Calculated properties

AuPd3Sn4 (C2/m) by DFT-PBEsol => mean distance from the Pd site to its 8 nearest neighbours 2.741 Å